compound & system & method & remark & interfacial work of separation [J/m2] \\
\hline
Σ61 (954)[-111] symmetric tilt grain boundary in bcc Mo & - & PBEsol & not checked against measurements & 5.19 \\
[1$\bar{1}$0] symmetric tilt grain boundary with (1 1 10) boundary plane in C11b MoSi$_{2}$ & - & RPBE & not checked against measurements & 2.54 \\
Σ7 (41-50)[0001] symmetric tilt grain boundary in hcp Ru & - & RPBE & not checked against measurements & 4.05 \\
[1$\bar{1}$0] symmetric tilt boundary Σ17(334) in Ir (fcc) & - & r2SCAN & not checked against measurements & 4.09 \\
Σ37 (743)[-111] symmetric tilt grain boundary in CsCl-type RuAl & - & PBEsol & not checked against measurements; may depend on the cell's size & 4.40 \\
(021) twin boundary of TiSi$_{2}$ in its C54 structure & with a the shortest axis and c the longest & PBEsol & not checked against measurements & 3.08 \\
asymmetric Σ3 (55$\bar{4}$)/($\bar{1}$$\bar{1}$8) tilt boundary about [1$\bar{1}$0] in face-centred cubic copper & - & PBEsol & not checked against measurements & 3.00 \\
Σ17(223) symmetric tilt grain boundary with rotation axis [1$\bar{1}$0] in bcc tungsten & - & RPBE & not checked against measurements & 4.63 \\
β-Sn (332)[1$\bar{1}$0] symmetric tilt grain boundary & - & PBEsol & not checked against measurements & 1.01 \\
asymmetric Σ3 (774)//(558) tilt boundary about [1$\bar{1}$0] in BCC Nb & - & r2SCAN & not checked against measurements; the work of separation may be too high; may not be converged; may depend on the cell's size & 3.80 \\
the (11-25) twin boundary in WC-type MoP & - & PBEsol & not checked against measurements; may not be converged & 3.19 \\
Σ43 (335)[1-10] symmetric tilt grain boundary in rock-salt TaC & - & RPBE & not checked against measurements & 4.14 \\
(31$\bar{4}$3) twin boundary of hexagonal close-packed Os & - & r2SCAN & not checked against measurements & 5.50 \\
Σ7 (321)[-111] symmetric tilt grain boundary in rock-salt HfN & - & PBEsol & not checked against measurements & 3.09 \\
Σ5 (001) twist grain boundary in fcc Al & - & RPBE & not checked against measurements & 1.36 \\
Σ17 (410)[001] symmetric tilt grain boundary in L12 Al3Sc & - & PBEsol & not checked against measurements & 2.39 \\